r²SCAN on HSE06 geometries gives the Si_B–O_N pair in zinc-blende BN (charge +1, spin 1/2, about Cs symmetry, nucleus: B with 4 N at 1.56 to 1.58 Å, 2.44 Å from the atom with the most spin) (remark: this charge is never the stable one) a quadrupole coupling eQVzz/h of ¹¹B of 0.24 MHz and a net spin on the atom (in its Voronoi cell) of 0.005 electrons.